formula  case  method  remark  result
cubic yttrium oxide  F_O-H_i associate, charge -1, spin 1/2, about C1 symmetry  r2SCAN on HSE06 geometries  -  net spin on all the F atoms 0.00 electrons; net spin on all the H atoms 0.00 electrons; net spin on all the O atoms 0.37 electrons; net spin on all the Y atoms 0.62 electrons
α-cristobalite SiO2(101) with 4.9 single silanols per nm²  reaction O-H* + Ni(iPr-amd)2 → O-Ni(iPr-amd)* + HiPr-amd (first ligand exchange; iPr-amd = N,N'-diisopropylacetamidinato), 1.63 nm² cell  HSE06-D3(BJ)//r2SCAN+rVV10  r2SCAN+rVV10 missed its lab check on barriers; a spin crossing wasn't calculated; the path was followed in a higher electronic state; the saddle covers only part of the step  activation barrier (from the adsorbed state) 0.63 eV; transition-state energy (relative to the separated reactants) -0.75 eV; reverse barrier (from the adsorbed products) 0.96 eV; overall barrier (largest rise from any state to a later one, desorption included) 1.25 eV
galena (lead sulfide)  Pt_Pb defect, in the growth that favours it most, with chemical potentials relative to the elements of -0.14 eV for Pt and -0.44 eV for Pb  r2SCAN+rVV10 with HSE06 band edges  not checked against measurements  formation energy with Fermi level at valence band top (charge +2) 1.58 eV; formation energy with Fermi level at valence band top (charge +1) 1.84 eV; formation energy with Fermi level at valence band top (charge 0) 1.85 eV; formation energy with Fermi level at valence band top (charge -2) 2.55 eV; formation energy with Fermi level in mid gap 1.75 eV
(-111)-oriented monoclinic ZrO2 after surface hydroxylation (4.5 × 10¹⁴ OH/cm² in bridging sites)  intact adsorbed H2O, coverage 0.75 per nm²  r2SCAN on r2SCAN+rVV10 geometries  a bond of the surface opens  shift of the vacuum level by the adsorbate (relative to the adsorbate-free surface) -0.04 eV
product complex for the gas-phase protonolysis reaction Ni(CH2CHCH2)2 + HI → Ni(CH2CHCH2)I + CH3CHCH2  singlet  ωB97X-D3(BJ)  -  Ni-C distance (bond that the reaction breaks) 2.11 Å; Ni-C Mayer bond order (bond that the reaction breaks) 0.92; H-I distance (bond that the reaction breaks) 3.86 Å; H-I Mayer bond order (bond that the reaction breaks) 0.00; Ni-I distance (bond that the reaction forms) 2.48 Å; Ni-I Mayer bond order (bond that the reaction forms) 0.84
carbon interstitial (C_i) in the vicinity of the Al2O3–4H-SiC(0001) interface  0.6 Å into the amorphous Al2O3 from interface 2, the C face, (000-1), of 4H-SiC against Al2O3, bonded to 1 C + 1 O at charge +2, bonded to 1 Al + 1 C + 1 O at charge -4  r²SCAN  one site in one model; includes a wider rearrangement of the stack; the same calculation in HSE06 missed its lab check  effective correlation energy U (charge +1) -2.20 eV; effective correlation energy U (charge 0) 4.31 eV
amorphous oxide of In and Zn in the atomic ratio 5:1  In atom (neighbours O at 2.12, 2.13, 2.14, 2.15, 2.18 and 2.29 Å; nearest metal Zn at 3.09 Å), defect-free, quenched sample 4  HSE06 ΔSCF on r2SCAN geometries  not checked against measurements; a learned potential made the glass  core-level In 3d binding-energy shift (relative to its element's mean in the defect-free film) -0.43 eV
amorphous Si2N2O with 1.7 NH2, 3.4 OH and 3.4 NH per nm²  reaction NH2* + N2H4 → NHNH2* + NH3 (surface group's replacement), 1.18 nm² cell  rev-vdW-DF2//r2SCAN+rVV10  not checked against measurements; one patch of a glass that a learned potential made  adsorption energy before reaction (negative if bound) -0.92 eV; reaction energy (from the separated reactants to the separated products, at the best site found) -0.37 eV